Computed values

P-gold(I) bromide, -1% [100] uniaxial strain by DFT (LDA) => strain-induced change in total energy -0.151 meV per atom, applied uniaxial stress (σ > 0 for tension) 0.134 GPa
rock-salt strontium oxide by DFT-HSE06 => calculated minimum direct band gap 5.076 eV [measured: smallest direct gap = 5.79 eV (NaCl structure, 2 K, at X)]
ordered Ta$_{0.5}$Nb$_{0.5}$Co$_2$ in P$\bar{3}$m1 by WC => magnetic moment per atom 0.33 Bohr magnetons per atom
AlGa$_2$PSb$_2$ in P3m1, (0001) biaxial strain, ε = +0.75% by PET-MAD-S 1.6 (machine-learned potential) => strain-induced change in total energy 1.122 meV per atom, half-trace of the in-plane stress tensor (compression negative) 0.887 GPa